{"formula": "BaSr4N2O2", "sg": "C2/m", "xc": "PBEsol0", "theoretical band gap [eV]": 2.09}
{"formula": "Zr₄CN₃", "sg": "R-3m, No. 166", "case": "shear strain of +3% between the [0001] and [1-100] directions", "xc": "r2SCAN+SOC", "theoretical band gap [eV]": 0.00}
{"formula": "ordered Ge₀.₁Si₀.₉", "sg": "Imm2, No. 44", "xc": "HSE", "theoretical band gap [eV]": 1.09}
{"formula": "strontium copper silicide SrCu₂Si₂", "sg": "I4/mmm, No. 139", "xc": "HSE12s", "theoretical band gap [eV]": 0.00}
{"formula": "rubidium nickel hydride RbNiH", "sg": "Cmcm, No. 63", "xc": "HSE", "remark": "doubtful: the cells may be in different spin or electronic states, so their differences needn't come from the stated change", "theoretical band gap [eV]": 0.00}
{"formula": "A15 V₃Au", "case": "biaxially strained by -2.4% in the (001) plane", "xc": "HSE", "theoretical band gap [eV]": 0.00, "lab value": "unstrained V3Au (A15, Pm-3n): band gap 0 eV (a metal, no gap)"}
{"formula": "intermetallic TiNiAl₂", "sg": "Cmcm, No. 63", "xc": "BEEF-vdW", "theoretical band gap [eV]": 0.00}
{"formula": "intermetallic LiIr₂", "sg": "Fd-3m, No. 227", "xc": "HSE", "theoretical band gap [eV]": 0.00}
{"formula": "KLa2NbO6", "sg": "C2/m", "case": "-1% biaxial strain in the (001) plane", "xc": "HSE", "theoretical band gap [eV]": 5.29}
{"formula": "indium cadmium fluoride InCdF₃", "sg": "Pm-3m, No. 221", "xc": "TASK", "theoretical band gap [eV]": 4.82}
{"formula": "intermetallic LiBa₂AgBi₂", "sg": "P-6m2, No. 187", "xc": "DFT-LDA", "theoretical band gap [eV]": 0.00}
{"formula": "BaB₂GeO₆", "sg": "R-3, No. 148", "case": "-1.5% [0001] uniaxial strain", "xc": "DD-RSH-CAM", "theoretical band gap [eV]": 8.54}
{"formula": "intermetallic Cu₃Ir", "sg": "I4/mmm, No. 139", "xc": "HSEsol", "theoretical band gap [eV]": 0.00}
{"formula": "TiCr2", "sg": "Fd-3m", "case": "+2.25% shear strain between [001] and [110]", "xc": "HSE12", "theoretical band gap [eV]": 0.00}
{"formula": "magnesium cadmium zinc oxide Mg₄CdZnO₆", "sg": "P-3m1, No. 164", "xc": "HLE16", "theoretical band gap [eV]": 3.17}
{"formula": "ordered Ta₁.₅Nb₀.₅W", "sg": "P4/mmm, No. 123", "xc": "HSE03", "theoretical band gap [eV]": 0.00}